Simulation summary

| compound | space group | case | functional | result |
|---|---|---|---|---|
| AlHg₂CuSe₄ | No. 82 | - | LDA | atomic volume 24.2 Å³/atom |
| ZnMgSr | No. 129 | - | MS1 | density of states within about 0.2 eV of the Fermi energy 0.657 states/eV per atom |
| Al₅Sb₃As₂ | No. 8 | +1.5% (001) biaxial strain | r²SCAN | lowest Γ-point phonon frequency excluding acoustic modes (imaginary reported as negative) 65.93 cm-1 |
| HfMo₃CN₃ | No. 99 | - | r2SCAN+SOC | formation enthalpy -0.53 eV per atom |
| GaZn₃ScO₆ | No. 160 | - | PBEsol | electron effective mass m* 0.28 m_e |
| stannite HgCu₂GeS₄ | - | +1% biaxial strain parallel to (110), zero out-of-plane strain | PBEsol | lowest Γ-point phonon frequency excluding acoustic modes (imaginary reported as negative) 45.79 cm-1 |
| Mg4IrCu | I422 | at 7.5 GPa | HSE06 | lowest Γ-point phonon frequency excluding acoustic modes (imaginary reported as negative) 123.5 cm-1 |
| FeSi (iron monosilicide) | No. 191 | - | PBEsol | atomic volume 12.6 Å³/atom |